An O atom (bonded to 2 In and 2 Zn at 1.98 to 2.13 Å) in a-InGaZnO (In:Ga:Zn = 2:1:3) (defect-free, quenched sample 6) was studied in r²SCAN with semicore states (remark: such values missed their lab check; a learned potential made the glass), where its ¹⁷O QCC (C_Q) equals -2.92 MHz.

Within HSE06 ΔSCF, an O atom (bonded to 2 Ga at 1.85 to 1.90 Å and 1 Al at 1.89 Å; 1.9 Å from the defect's centre; 0.1 Å into the amorphous Al2O3 from the interface) at a Ga dangling bond (backed by two As and one O) (charge +1; 1.1 Å into the GaAs from the interface) in a stack of Al2O3 on Ga-terminated GaAs(001) (remark: atoms' shifts narrowly missed their lab check; one small model of the interface) is found to have an EB(O 1s, with defect) − EB(O 1s, same atom without defect) of 0.58 eV.